With HSE06 on r2SCAN geometries, we obtain for an In atom (bonded to 5 O; 2.79 Å from the defect) at interstitial H (charge -1; as a hydroxyl; nearest metals In at 2.7 Å, In at 2.8 Å, Ga at 3.2 Å, In at 3.5 Å and Zn at 3.5 Å) in amorphous InGaZnO4 generated with a cooling rate of 270 K/ps (remark: such values missed their lab check, which had only other elements; a learned potential made the glass; it may ionize in a larger cell; metals trap two of the electrons, and in HSE06 such forms are almost never as stable as charge +1) a nuclear quadrupole interaction constant C_Q(¹¹⁵In) of -179 MHz.